First-principles data

| formula | system | theory | remark | ¹⁷O quadrupolar coupling constant C_Q [MHz] |
|---|---|---|---|---|
| InGaZnO4 in the amorphous state | O atom (bonded to 3 In and 1 Zn; 2.75 Å from the defect) at an O vacancy (charge +2; the missing O was bonded to 3 In and 1 Zn; nearest metals Zn at 1.7 Å, In at 2.2 Å, In at 2.3 Å, Ga at 3.1 Å and Ga at 3.3 Å) | HSE06 on r²SCAN geometries | such values missed their lab check; a learned potential made the glass; includes a lasting rearrangement of the glass | 3.44 |